| Compound | Space group | Case | Method | Remark | Energy of formation [eV] |
|---|---|---|---|---|---|
| WMoSi4 | C2/m | neutral Mo vacancy, 36-atom cell, from the pure elements | DFT-PBE | doubtful: it includes the strain energy of another functional's geometry | 3.6 |